Crystal  Symmetry  System  Functional  Remark  Result
an N vacancy with added 2 F near the interface of pseudomorphic Al0.25Ga0.75N on GaN(0001)  -  1.0 Å into the Al0.25Ga0.75N from interface 1, the Ga face, (0001), of GaN against Al0.25Ga0.75N  HSE06 hybrid DFT  one site in one model; not checked against measurements  binding energy of 2 F relative to free atoms (positive = bound), in charge state +1 before and after 7.97 eV; binding energy relative to 2 free F atoms (positive if bound), Fermi level at the VBM of GaN 7.03 eV; E_b(2 F), free-atom reference, positive if bound, E_F = E_VBM + E_g/2 of GaN 7.97 eV; binding energy relative to 2 free F atoms (positive if bound), Fermi level at the CBM of GaN 7.88 eV
reaction Al(EtCp)Cl2* → AlCl2* + (EtCp)* on Al-terminated Ni2Al3(10-11)  -  -  harmonic transition-state theory on rev-vdW-DF2  this method missed its lab check on barriers  log10(k_f/s⁻¹) at 200 °C 7.4; log10(k_f/s⁻¹) at 300 °C 8.1; log10(k_f/s⁻¹) at 400 °C 8.7; log10 k_b (s⁻¹ per site, unit coverages) at 300 °C 5.9; log10 of the reaction probability per incident gas molecule at 300 °C 0.0
VC  Fm-3m  O trapped at a vacancy of C, O next to 6 V, including the vacancy's formation, O taken from O2 gas, removed C referred to the pure element  r²SCAN+rVV10 on rescaled r²SCAN geometries  not checked against measurements; run without spin, though r2SCAN would give the crystal moments  solution energy without ZPE correction -3.48 eV; solution energy E_sol with r²SCAN ZPE -3.47 eV
4H-SiC  P63mc, No. 186  magnesium at the silicon position complexed with gallium at the silicon position, 4H polytype, charge 0, spin 3/2, on the hexagonal site of Si and the quasi-cubic site of Si, about Cs symmetry, nucleus: Ga with 4 C at 1.99 Å, part of the defect, 1.99 Å from the atom with the most spin  HSE06 hybrid DFT  the isotropic part lacks core polarization  ⁶⁹Ga isotropic hyperfine coupling -32.9 MHz; anisotropic part (A∥ − a_iso)/2 of the ⁶⁹Ga hyperfine interaction 2.79 MHz
α-In2Se3-type In2SeTe2 monolayer ordered Te-In-Se-In-Te upward  -  in a form that is polar, but stacked as AbBaC, on its own relaxed lattice  r²SCAN+rVV10  not checked against measurements  energy difference ΔE with respect to the polar phase 13.86 meV per 5-atom cell
substitutional C on an O site near the amorphous HfO2/amorphous InGaZnO4 interface  -  3.1 Å into the amorphous InGaZnO4 from interface 1  r2SCAN meta-GGA  one site in one model; one charge is only metastable; includes a wider rearrangement of the stack; its depth differs with its charge; the same calculation in HSE06 missed its lab check  E_t − E_v (+2/+1), a-InGaZnO4 3.96 eV; E_t − E_v (+2/-2), a-InGaZnO4 2.59 eV
the reaction Si3H8* → SiH3SiHSiH3* + H* on Ni-terminated δ-Ni2Si(100) (axes b < a < c) precovered with 5.7 Cl per nm²  -  1.05 nm² cell  rev-vdW-DF2  not checked against measurements; an adsorbed state may be short-lived; it may split as it lands  reaction energy E_rxn, non-interacting separate adsorbates -0.45 eV
the aqueous cleavage of the Si-O bond of SiF3-OSn(OH)3 (a cluster model of a silicate of Sn) by acid hydrolysis with H3O⁺  -  3 further explicit waters, etchant at 1 mol/L, associative path  ωB97M-V/C-PCM//B3LYP-D4  this method missed its lab check; a structure keeps a stray imaginary mode; includes the metal's uptake of water; the metal may hold too few waters; forms with a further bridge, which can be much lower, were left out  Gibbs free energy of TS2 (2 H transfers) relative to the separated reactants at 25 °C 14.3 kJ/mol
gaseous TiOI  -  name: iodooxotitanium  binary-encounter-Bethe (BEB) theory on Hartree-Fock orbitals with an ωB97M-V threshold  not checked against measurements; its ionization threshold is unsure  total ionisation cross section σ_ion for 10 eV electrons 0.0677 Å²
a-In-Ga-O (cation ratio In:Ga = 3:1)  -  O atom (bonded to 1 In and 2 Ga at 1.85 to 2.26 Å), defect-free, quenched sample 7  r2SCAN meta-GGA  such values missed their lab check; a learned potential made the glass  ¹⁷O quadrupole coupling C_Q (eQV_zz/h) 3.79 MHz; EFG asymmetry parameter η 0.09
aqueous [Ce(C2H7O7P2)(H2O)7]³⁺  -  tricapped trigonal prismatic, singlet, ligand bound by 2 phosphoryl O, protonated at alcohol O and phosphoryl O ×3; ligand, in any protonation state: 1-hydroxyethane-1,1-diphosphonate  B3LYP-D4/C-PCM with 12 explicit outer waters  -  Ce–O(ligand phosphoryl) bond distance (mean) 2.266 Å; mean Ce–O(aqua) distance 2.509 Å; number of hydrogen bonds donated to outer-sphere water molecules 13; number of solute–outer water hydrogen bonds with the solute as acceptor 2
alpha-Al2O3  R-3c  F on O's site next to Hf on Al's site, charge +1, spin 1/2, about C1 symmetry, nucleus: O with 4 Al at 1.83 to 2.01 Å, 3.48 Å from the atom with the most spin  PBEsol on HSE06 geometries  -  a_iso(¹⁷O) -22.9 MHz; axial component of the ¹⁷O hyperfine tensor, (A∥ − A_iso)/2 -1.84 MHz; electric quadrupole interaction constant eQV_zz/h of O-17 1.98 MHz; net unpaired spin inside the atomic Voronoi polyhedron 0.018 electrons